Simulation summary

| compound | space group | system | method | remark | result |
|---|---|---|---|---|---|
| monoclinic HfO2 | P21/c | Sc on Hf's site next to Ta on Hf's site, charge +1, spin 1/2, about C1 symmetry, nucleus: O with 3 Hf at 2.04 to 2.18 Å, 2.72 Å from the atom with the most spin | r²SCAN on HSE06 geometries | in a test radical the isotropic part was over 25% off the all-electron value | isotropic part of the ¹⁷O hyperfine tensor -13.0 MHz; ¹⁷O anisotropic hfi parameter (A∥ − a)/2 -11.7 MHz |
| sapphire (aluminum(III) oxide) | - | pair made of zinc replacing aluminum and gallium replacing aluminum (Zn(Al)–Ga(Al)), charge 0, spin 1/2, about C1 symmetry, nucleus: Al with 6 O at 1.85 to 1.96 Å, 1.92 Å from the atom with the most spin | DFT-HSE06 | HSE06, which gave the structure, may spread the hole too far; the isotropic part lacks core polarization | smallest-magnitude principal value of the ²⁷Al hyperfine tensor -12.8 MHz; intermediate-magnitude principal value of the ²⁷Al hyperfine tensor -15.2 MHz; ²⁷Al principal hyperfine constant A_ii (largest in magnitude) -15.4 MHz |
| polar orthorhombic HfO2 (space group Pca2_1) with 3.12% of the cations replaced by Si and 3.12% by Ce | - | zero stress, one Hf30SiCeO64 SQS supercell, coherent switching path through the t-phase | DFT-r2SCAN | not checked against measurements; the tetragonal structure is distorted | polarization switching barrier 34.3 meV per formula unit; E_reversed − E_initial (dopants fixed in place) -7.7 meV per formula unit; P_s = ΔP/2 along the c axis 46.6 μC/cm² |
| equilibrium [Ge(OH)5]⁻ + C2H4O3 ⇌ [Ge(C2H2O3)(OH)3]⁻ + 2 H2O in aqueous solution | - | ligand, in any protonation state: glycolate | ωB97M-V/SMD//B3LYP-D4 with 12 explicit outer waters | not checked against measurements, and ωB97M-V/SMD's mean absolute error on binding constants is 2.5 log units | log_10 K (25 °C) 10.4; standard Gibbs free energy of reaction at 25 °C -59.6 kJ/mol |
| cubic triniobium aluminide | Pm-3n | - | DFT-r2SCAN | not checked against measurements | bulk Sharvin conductance per unit area in the [100] direction at 300 K 0.964 ×10¹⁵ S/m² |
| monoclinic ZrO2 | P21/c | Au on Zr's site, net spin 1 μB at charge +2 and 0 μB at charge +1, in a metastable form at charge +1 | DFT-HSE06 | the host also self-traps holes; such energies were too low in their lab check | vertical optical transition energy for hole ionization at q = +2 1.55 eV |
| cubic yttrium sesquioxide | Ia-3 | pair made of silicon replacing yttrium and calcium replacing yttrium (Si(Y)–Ca(Y)), C1-symmetric defect with net charge 0 | PBEsol at r²SCAN's lattice | - | mean Si–O distance (defect Si to 4 O neighbours) 1.699 angstrom |
| Ga2O3 (amorphous) | - | O atom (neighbours Ga at 1.83 Å (which has 4 O), Ga at 1.85 Å (5 O), Ga at 1.89 Å (5 O)), sample 7, generated by quenching, no defect introduced, smeared by 1 eV, energy axis anchored to the peak position measured for ZnO | r²SCAN with half a core hole | such values missed their lab check; a learned potential made the glass | oxygen K-edge XAS onset (0.25 Mb cross-section threshold) 533.11 eV; centre of gravity of the oxygen K-edge X-ray absorption spectrum over 528–548 eV 539.99 eV; location of the 1st of 4 maxima in the O K-edge absorption cross-section 534.4 eV; absorption peak position E_peak at the O K edge (peak 2 of 4) 537.2 eV; oxygen K-edge NEXAFS peak position (3rd peak out of 4) 542.1 eV; oxygen K-edge absorption peak energy (4th of 4 peaks) 546.8 eV |
| Si3N4(0001) (β phase, NH2 coverage: 6.0 nm⁻², NH coverage: 6.0 nm⁻²) | - | one impact of a neutral 50 eV Ar atom, incident along the normal, aimed at a point 0.1 Å from the highest Si atom, on a line that passes 0.52 Å from H 0.9 Å above the top and 0.98 Å from N at the top, slab at 0 K, at the moment of the greatest force on the projectile | r²SCAN+rVV10 on r²SCAN geometries | not checked against measurements; one trajectory, not a mean | potential energy relative to the slab at rest and the projectile at infinity 23.33 eV |
| wurtzite ZnO | P63mc | Cu on Zn's site next to Mg on Zn's site, charge +1, spin 1, about C1 symmetry, nucleus: O with 1 Cu at 1.89 Å and 3 Zn at 2.03 to 2.04 Å, 1.89 Å from the atom with the most spin | PBEsol on HSE06 geometries | - | isotropic part of the ¹⁷O hyperfine tensor -18.5 MHz; ¹⁷O anisotropic hfi parameter (A∥ − a)/2 -14.2 MHz; ¹⁷O C_Q -3.41 MHz; integrated spin magnetization in the atom's Voronoi volume 0.218 electrons |
| nickel disilicide | - | non-close-packed step running along [11-2] on the (111) surface, fluorite-type, no reconstruction, one-trilayer-high step from the (375) vicinal surface, 9.5 Å wide terraces with full Si-Ni-Si termination, edge termination ranked third in stability by PBEsol at the midpoint of the chemical potential range, minimum coordination number 4 (on Ni), Si-deficient by 1 atom per period with respect to the crystal and its terraces | r²SCAN+rVV10 on rescaled PBEsol geometries | this method missed its lab check | step energy per repeat unit at the midpoint of the pure-element chemical potential limits 1336 meV; step formation energy β per unit length (chemical potentials halfway between the elemental limits) 203.0 meV/Å; step energy per repeat unit under Ni-rich conditions (Δμ_Ni = 0 relative to elemental Ni) 1065 meV; step energy per repeat unit under Si-rich conditions (Δμ_Si = 0 relative to elemental Si) 1608 meV |
| amorphous In-Ga oxide (In:Ga = 2:1) | - | In atom (bonded to 5 O; 3.87 Å from the defect) at an O vacancy holding two H (charge 0; as two H on metals; the missing O was bonded to 4 In; nearest metals In at 2.2 Å, In at 2.2 Å, In at 2.3 Å, In at 2.4 Å and Ga at 3.7 Å) | DFT-r2SCAN | such values missed their lab check, which had only other elements; a learned potential made the glass | QCC C_Q for In-115 -138 MHz; asymmetry η_Q of the quadrupole coupling tensor 0.35 |
| Si(100)-(2×1), with one F on each dimer atom | - | C atom (in C4H10Al; bonded to 3 H and C; one of 2 alike) of reacted AlEt3 (split into C4H10AlF (with F from the slab, on F) and C2H5 (on Si)), coverage 0.85 per nm² | r²SCAN+rVV10 | other products may be lower | bond length d(C-H) 1.09 angstrom; length of the C–C bond 1.54 angstrom; vertical offset Δz from the highest non-H atom of the pre-adsorption surface 2.2 angstrom |
| rutile germanium(IV) oxide | - | pair made of the oxygen vacancy and fluorine replacing oxygen (V(O)–F(O)), charge 0, spin 1/2, about C2v symmetry, nucleus: O with 3 Ge at 1.84 to 1.99 Å, 1.99 Å from the atom with the most spin, mean of 4 alike | r²SCAN on HSE06 geometries | in a test radical the isotropic part was over 25% off the all-electron value | isotropic part of the ¹⁷O hyperfine tensor -70.3 MHz; ¹⁷O anisotropic hfi parameter (A∥ − a)/2 -7.37 MHz |
| the product complex of the gas-phase protolysis NiCp2 + HBr → NiCpBr + CpH | - | triplet | ωB97X-D3(BJ) | - | Ni-C bond length (bond that breaks during the reaction) 2.48 angstrom; Mayer bond order of the Ni–C bond broken in the reaction 0.42; H-Br bond length (bond that breaks during the reaction) 5.10 angstrom; Mayer bond order of the H–Br bond broken in the reaction 0.00; nickel–bromine distance for the bond that the reaction forms 2.32 angstrom; Mayer bond order (MBO) of the Ni–Br bond created during the reaction 0.88 |
| amorphous In-Zn oxide (In:Zn = 2:1) | - | O atom (bonded to 4 In; to 3 In without the defect; 3.88 Å from the defect) at an O vacancy (charge +2; the missing O was bonded to 3 In and 1 Zn; nearest metals Zn at 2.1 Å, In at 2.4 Å, In at 2.5 Å, In at 3.0 Å and Zn at 3.7 Å) | HSE06 on r²SCAN geometries | such values missed their lab check; a learned potential made the glass; includes a lasting rearrangement of the glass; the sign means little, as η is near 1 | C_Q (e²qQ/h) of ¹⁷O 1.89 MHz |
| monoclinic indium gallium zinc oxide | P2/m | pair made of the zinc vacancy and aluminum replacing gallium (V(Zn)–Al(Ga)), ordered-cation model, N↑ − N↓ equivalent to 0 μB at q = 0 and 1 μB at q = -1, q = 0 not in its lowest-energy configuration but a metastable one | DD-r²SCAN | one charge is never the lowest (negative U); may be a broken-symmetry spin state | mass-weighted atomic displacement between the relaxed 0 and -1 charge states 5.34 amu^½ Å; peak atomic displacement for the 0/-1 charge-state pair 0.30 angstrom |
| t-Hf0.5Zr0.5O2 (001) slab in vacuum (P42/nmc, 6 cation layers) | - | Miller indices referred to a 3.6 × 3.6 × 5.2 Å cell, alternating Hf and Zr planes, 2 O adsorbed as peroxide per 26 Å² cell on each surface | PBEsol on r²SCAN+rVV10 geometries | not checked against measurements; it may have no barrier to the lower form; only metastable | surface energy γ (mean of both faces, relative to the crystal and free O2 at 0 K) 1.68 J/m²; relative energy ΔE taking the bulk m-phase (P21/c) and isolated O2 at 0 K as zero 553.3 meV per cation; vacuum-level difference ΔE_vac between the two sides (absolute value) 0.00 eV |
| adlayer of chd on Al/Ru-terminated RuAl(110) | - | 1.77 nm² cell, chd: 1,3-cyclohexadiene | rev-vdW-DF2 | - | Φ(θ = 0.6 nm⁻²) 4.50 eV; layer-averaged Bader charge of the adsorbates at a surface density of 0.6 nm⁻² -0.43 e; Φ(θ = 1.1 nm⁻²) 4.20 eV; layer-averaged Bader charge of the adsorbates at a surface density of 1.1 nm⁻² -0.47 e; Φ(θ = 1.7 nm⁻²) 3.93 eV; layer-averaged Bader charge of the adsorbates at a surface density of 1.7 nm⁻² -0.49 e |
| Si2N2O | Cmc21 | B on Si's site next to O on N's site, in its lowest form at each charge | HSEsol | the supercell may bias an open shell's anisotropy; not checked against measurements | lowest eigenvalue of the elastic dipole tensor in charge state +1, with the Fermi level at the VBM (positive for lattice expansion) -14.2 eV; P_2 (principal elastic dipole components ordered P_1 ≤ P_2 ≤ P_3, positive = expansive), q = +1, E_F = E_VBM -9.0 eV; elastic dipole tensor, max. principal value (q = +1, E_F at VBM, > 0 for expansion) -0.2 eV |
| aqueous conversion of [Ba(C2H4NO2)(H2O)8]⁺ (capped square antiprismatic, singlet, ligand bound by 1 carboxyl O) to [Ba(C2H4NO2)(H2O)7]⁺ (dodecahedral, singlet, ligand bound by 1 carboxyl O) | - | balanced by liquid water; ligand, in any protonation state: glycinate | ωB97M-V/SMD//B3LYP-D4 with no outer waters | not checked against measurements | ΔG° at 25 °C 0.1 kJ/mol |
| 4H-carborundum | P6_3mc | pair made of phosphorus replacing carbon and fluorine replacing carbon (P(C)–F(C)), 4H polytype, charge +1, spin 1/2, on the quasi-cubic site of C and the quasi-cubic site of C, about C1 symmetry, nucleus: Si with 2 C at 1.86 to 1.89 Å, 1 P at 2.24 Å and 1 Si at 2.48 Å, 3.19 Å from the atom with the most spin | r²SCAN on HSE06 geometries | rough, as it's sensitive to the k-mesh; the isotropic part lacks core polarization | isotropic ²⁹Si hyperfine parameter A_iso -4.01 MHz; axial component b of the ²⁹Si hyperfine tensor (A∥ = a + 2b) -7.37 MHz |
| a-InGaO (In:Ga = 1:5) | - | O atom (of a hydroxyl; neighbours Ga at 1.93 Å (which has 4 O), Ga at 2.03 Å (5 O), In at 2.46 Å (6 O); H at 0.997 Å; 1.0 Å from the defect) at interstitial H (charge +1; as a hydroxyl; nearest metals Ga at 2.5 Å, In at 2.6 Å, Ga at 2.6 Å, Ga at 2.7 Å and In at 2.8 Å), broadened by 1 eV, energy scale aligned to the experimental peak of ZnO | LAK with a full core hole on r²SCAN geometries | such values missed their lab check; a learned potential made the glass | oxygen K-edge XAS onset (0.25 Mb cross-section threshold) 534.21 eV; centre of gravity of the oxygen K-edge X-ray absorption spectrum over 528–548 eV 539.66 eV; location of the 1st of 2 maxima in the O K-edge absorption cross-section 535.9 eV; absorption peak position E_peak at the O K edge (peak 2 of 2) 538.2 eV |
| reaction of GeH3OCH3 with CH3OH to form GeH2(OCH3)2 and H2 in the gas phase | - | - | PW6B95-D3(BJ)//ωB97X-D3(BJ) | the same calculation in ωB97M-V missed its lab check on activation energies | enthalpy of activation at 298 K (singlet pathway, from separated reactants) 138.3 kJ/mol |